First-principles data

When P on Si's site next to interstitial H in 4H-SiC (P63mc) (on the hexagonal site of Si, net spin 1 μB at charge +1 and 0 μB at charge 0, in a metastable form at charge +1) is calculated with r²SCAN (remark: one charge is never the lowest (negative U); from an extrapolated curve; such values missed their lab check), the reorganization energy in charge state +1, from the optimized geometry of charge state 0 is 0.66 eV and the Huang–Rhys factor on the q = +1 potential energy surface, starting from the q = 0 structure is 11.